Ti2N2O (space group Fmmm) | r²SCAN+D3(BJ)-ATM | calculated band gap E<sub>g</sub>: 1.0 eV
Mg<sub>2</sub>Si (space group Fm-3m, no. 225), +3% (110) biaxial strain, out-of-plane dimension fixed | DFT (PBEsol) (remark: doubtful: the gap is so narrow that the bands may be crossed or inverted) | calculated band gap E<sub>g</sub>: 0.0 eV; vs observed: unstrained Mg2Si (antifluorite, Fm-3m): band gap 0.77 eV (0 K, indirect)
chalcopyrite BeSnP<sub>2</sub> | DFT (PBEsol) | elastic constant C<sub>33</sub>: 127.9 GPa | elastic constant C<sub>44</sub>: 63.20 GPa | Poisson's ratio (Voigt–Reuss–Hill average): 0.231 | longitudinal wave speed c<sub>L</sub> in a polycrystal: 6.030 km s⁻¹ | polycrystalline transverse sound velocity: 3.568 km s⁻¹ | Debye temperature from elastic constants: 436.9 K
LiBO<sub>2</sub> (space group I-42d, no. 122) | r²SCAN+D4 | formation energy from the elements: -2.6 eV per atom; vs observed: LiBO2 (P21/c): formation enthalpy -1032.2 kJ/mol (298.15 K)